Crystal, System, Theory, Remark, Hf 4f7/2 XPS binding energy referred to the vacuum level of the surface before adsorption and calibrated to a single measured peak [eV]
"hydroxylated monoclinic HfO2(-111), with 2.3 terminal OH and 2.3 bridging OH per nm²", "surface Hf atom (bonded to 6 O, and to O of the adsorbate; 1.8 Å below the adsorbate-free surface's top heavy atom) beside intact adsorbed H2O, coverage 0.76 per nm²", HSE06 ΔSCF on r2SCAN+rVV10 geometries, "its lab check passed, but had no case like this; its calibration, in a metal, may not carry over; less sure for a transition metal in a compound", 21.47